Simulation summary

TiC (100)/TaB2 (10-11) interface, lattice match 3 by r²SCAN+rVV10 => interface separation energy 2.54 J m⁻², shortest nearest-neighbor distance across the interface 1.47 angstrom, work function of TiC minus that of TaB2 0.0682 eV
Si (110)/La3TaO7 (001) interface by r²SCAN+rVV10 => interface separation energy 1.86 J m⁻², shortest nearest-neighbor distance across the interface 1.69 angstrom, interface dipole 2.24 eV